Calculated properties

| Compound | Symmetry | System | Theory | Remark | Result |
|---|---|---|---|---|---|
| (10-10)-oriented hexagonal InAu surface | #194 | 11.2 Å film | r²SCAN+SOC | - | density of states within about 0.2 eV of the Fermi level 0.381 states/eV per atom |
| orthorhombic PdU2S4 | #43 | Pt substitutional on Pd (Pt_Pd), 1 in 4 | DFT (PBEsol) | - | net spin moment of the cell 16 μB; largest spin moment on one atom 1.747 μB |
| orthorhombic Al6Cu5Ni | #65 | - | AM05 | - | density of states within about 0.4 eV of the Fermi level 0.234 states/eV per atom |
| tetragonal NiSc2Mg | #123 | neutral Sc antisite on the Ni site (Sc_Ni), 32-atom cell | HSE06 hybrid DFT | - | density of states within about 0.4 eV of the Fermi level 0.554 states/eV per atom |
| SnGeSe4 | - | Sb substituting for Sn in a sheet, 1 in 4 | WC | doubtful | work function 5.55 eV |
| orthorhombic TiCaN2 | #59 | Si substitutional on N (Si_N) (6-fold site), 1 in 16 | r²SCAN+D3(BJ) | - | substitution energy 5.02 eV |
| Ta8Pt | Fmmm | - | DFT (PBEsol) | - | energy of formation -0.15 eV/atom |
| tetragonal ordered Hf0.5Ti1.5Pd | #99 | - | r2SCAN meta-GGA | - | density of states within about 0.2 eV of the Fermi level 0.640 states/eV per atom |